First-principles data

Ga3AlAsSb3 in P1, neutral Ga vacancy (site 1 of 3), 32-atom cell / hybrid DFT (HSE06) / computed widest gap near the Fermi level: 0.404 eV / computed gap between filled and empty levels: 0.000 eV
CsUCuS3 in Cmcm, No. 63 / SOGGA / density of states within about 0.4 eV of the Fermi level: 0.946 states/eV per atom / spin polarisation near the Fermi level: 96.06 % / largest spin moment on one atom: 1.944 μB
Sr2Pd in Pnma, No. 62, (001) slab, 14.5 Å film / DFT (r2SCAN) / mean distance to the nearest neighbour: 3.044 Å / distance between the film's outermost nuclei: 14.32 Å / shortest distance between two atoms: 2.941 Å
InAl3Sb3As in P1 / hybrid DFT (HSE06) / volume: 29 Å³ per atom
MgPtIn, (100) film, about 14 Å thick, with Sn for the outermost In / hybrid DFT (HSE06) / work function: 4.0 eV
V3Ga2 in P4/mbm, (100) surface, 9.8 Å film / DFT (r2SCAN) / density of states within about 0.2 eV of the Fermi level: 0.821 states/eV per atom
Tl5Te3 in I4/mcm, No. 140, sulfur incorporated on the tellurium sublattice (10-fold site), 1 in 12 / DFT (PBEsol) / substitution energy: 0.2 eV
RbNbCl6 in R-3m, No. 166 / DD-r²SCANH / computed widest gap near the Fermi level: 4.385 eV / computed gap between filled and empty levels: 4.385 eV
Mg6S5Se in C2/m, No. 12, (010) slab, 5.5 Å film / DFT (PBEsol) / electron affinity: 4.0 eV
Cr2FeGaN in P4/mmm, neutral Fe-on-Ga antisite, 30-atom cell / r²SCAN+rVV10 / net spin moment of the cell: 45.98 μB / largest spin moment on one atom: 3.104 μB
HfTiN2 in R-3m, No. 166, (11-20) slab, 9.3 Å film / BEEF-vdW / work function: 3.3 eV
HfZrTiPdNi3As4 in P1, No. 1, neutral arsenic self-interstitial, 33-atom cell, from the pure elements / DFT (r2SCAN) / defect formation energy: 2.1 eV
Ta5As2P3 in P-6m2, No. 187, boron incorporated on the phosphorus sublattice (site 2 of 2), 1 in 9 / PET-OMat-S (machine-learned potential) / substitution energy: 2.0 eV
Ba7SrGe4As8 in P1 / PBEsol+D3(BJ) / volume: 29 Å³ per atom
RbLi2AcSb2 in C2/m / r²SCAN+D3(BJ) / volume: 31 Å³ per atom
AgC6F5 in Cmcm, B substituting for C (site 1 of 4), 8.33% B / HSE06+D3 / mean distance from the doped site to its 2 nearest neighbours: 1.539 Å / change in volume per atom: 1.923 %
PdCuGa in I4mm, No. 107, (100) slab, 6.2 Å film / DFT (r2SCAN) / work function: 4.4 eV
Ag5InF8 in I-4, neutral Ag vacancy (11-fold site), 28-atom cell / HSEsol / computed gap between filled and empty levels: 1.167 eV / net spin moment of the cell: 1 μB / largest spin moment on one atom: 0.578 μB
SrLaAgS2Te in Cmcm, No. 63, neutral tellurium on the sulfur site, 36-atom cell, from the pure elements / DFT (r2SCAN) / defect formation energy: 0.8 eV
hexagonal close-packed Ru, (10-11) slab, 6.1 Å film / HSEsol (remark: doubtful: it includes the strain energy of another functional's geometry) / surface energy: 3.7 J/m²
YbBi2O4I in P4/mmm, No. 123, nitrogen incorporated on the oxygen sublattice, 1 in 16 / r²SCAN+D3(BJ) / density of states within about 0.4 eV of the Fermi level: 1.276 states/eV per atom
Co3Pd in P4/mmm, No. 123 / DFT (PBEsol) / density of states within about 0.4 eV of the Fermi level: 1.094 states/eV per atom / spin polarisation near the Fermi level: -65.44 % / largest spin moment on one atom: 1.791 μB
CoNiSnSb in Pmma / hybrid DFT (HSE06) / volume: 17 Å³ per atom
CdF2 in P42/mnm, No. 136, (110) slab, 14.5 Å film / hybrid DFT (HSE06) / mean distance to the nearest neighbour: 2.199 Å / distance between the film's outermost nuclei: 13.80 Å / shortest distance between two atoms: 2.137 Å
Al6P5As in C2, No. 5 / rVV10 / computed band gap: 1.5 eV
AsP5 in Cm, No. 8 / sX-LDA (remark: doubtful) / mean electron mass: 0.25 electron masses
BaRh2In in P63/mmc, No. 194, (10-10) slab, 4.0 Å film / DFT (PBEsol) / work function: 2.8 eV
NbRh8 in I4/mmm, No. 139, (001) slab, 3.8 Å film / hybrid DFT (HSE06) / density of states within about 0.2 eV of the Fermi level: 1.111 states/eV per atom
Nb4AlC3 MAX phase / optB88-vdW / density of states within about 0.4 eV of the Fermi level: 0.319 states/eV per atom
Zr2PbC MAX phase, neutral zirconium on the lead site, 32-atom cell / HISS / density of states within about 0.4 eV of the Fermi level: 0.393 states/eV per atom
MgBiO3 in R3, No. 146, lead incorporated on the bismuth sublattice (site 1 of 2), 12.5% Pb / hybrid DFT (HSE06) / computed widest gap near the Fermi level: 1.111 eV / computed gap between filled and empty levels: 0.000 eV
Ge5Si9C2 in Pmm2 / r²SCAN+SOC / density of states within about 0.4 eV of the Fermi level: 0.032 states/eV per atom